DFT results

AgCrVSe4 in Imma by r²SCAN+rVV10 => magnetic moment per atom 0.6 μB per atom
Bi2PN in C2 by r²SCAN+rVV10 => formation energy -0.1 eV per atom
monoclinic MgB2C4 in C2/c by r2SCAN => incompressibility 163 GPa
(221)-oriented ε-FeSi surface by r2SCAN => surface energy σ 2.3 J m-2
tetragonal ErFe3N4 in P4/mmm by r2SCAN (remark: 4f moments left out) => highest magnetic moment on any atom 2.45 Bohr magnetons, μ_0M 0.00 T, abs(P(E_F)) 0.00 %, energetic preference for ferromagnetism over the lowest-lying alternative ordering -134 meV per magnetic atom
tetragonal Ni2Ir2S5 in I-4 by PET-OMat, harmonic, on a structure that the potential relaxed and DFT didn't => MLIP-predicted lowest ω_opt(Γ) (< 0 if imaginary) 67 cm^-1, maximum phonon frequency at Γ from a machine-learned interatomic potential (no NAC) 415 cm^-1, lowest vibrational wavenumber among modes that double the unit cell (machine-learned force field, negative when imaginary) 49 cm^-1, most negative phonon frequency (MLIP, 0 if no imaginary modes) 0 cm^-1, highest phonon frequency from a machine-learned interatomic potential 416 cm^-1, average vibrational frequency calculated with a machine-learned force field 237 cm^-1
monoclinic In2VAsSe6 in P2_1/m by r²SCAN+rVV10 => formation energy -0.5 eV per atom
rhombohedral SnIr2O6 in R-3m by r²SCAN+rVV10 => cell volume per atom 12 Å³ per atom
trigonal Cu2MoTe4 in P3m1, without spin polarization by r²SCAN+rVV10 => formation energy -0.1 eV per atom
rhombohedral Sr2Be3Sc2SiO10 in R3m by HSE06 => calculated minimum direct band gap 5.57 eV
tetragonal CsFeTe2 in I-4m2 by HSE06 => calculated minimum direct band gap 1.29 eV, bandgap calculated with spin–orbit coupling (SOC) 0.98 eV
tetragonal Ni3Pt4 in I4/mmm, compare: mixture by LDA => band gap calculated within the local density approximation 0.00 eV
(301)-oriented tetragonal Mo2CrB2 surface in P4/mbm, without spin polarization by PBEsol => surface energy σ 3.7 J m-2
Ba2SrPb2Sn4 in P-3m1 by r²SCAN+rVV10 => cell volume per atom 35 Å³ per atom
monoclinic CaScCF in C2/m by r2SCAN => calculated minimum direct band gap 0.92 eV
(110)-oriented tetragonal Ca4ScAsS4 surface in P4/nmm by r2SCAN => surface energy σ 0.5 J m-2
triclinic KCu2Cl4F in P-1 by r²SCAN+rVV10 => highest magnetic moment on any atom 0.63 Bohr magnetons, μ_0M 0.00 T, energetic preference for ferromagnetism over the lowest-lying alternative ordering -4 meV per magnetic atom
MgHfPt2Sb2 in R3m by r²SCAN+rVV10 => shear modulus G 55 GPa, modulus of elasticity 145 GPa
hexagonal Ti12CrAl3 in P-6m2 by r2SCAN => magnetic moment per atom 0.0 μB per atom
(102)-oriented tetragonal Cr3Mn2 surface in I4/mmm by r²SCAN+rVV10 => surface energy σ 2.4 J m-2
rhombohedral Mn3Ir4 in R3 by r2SCAN => incompressibility 216 GPa
orthorhombic Sr3AuPO2 in Pbcm by r2SCAN => ρ 5.51 g/cm3, E_hull (compound itself excluded from the hull) 83 meV/atom, cohesive energy E_c 4.62 eV per atom
orthorhombic Cu2NbO4F in Pnnm by r2SCAN => magnetic moment per atom 0.0 μB per atom
rhombohedral AlGeSe in R-3m, reaction: release_Se by the RPA on a reaction (on r²SCAN's orbitals) => RPA energy of the decomposition reaction yielding solid selenium 1.96 eV per Se atom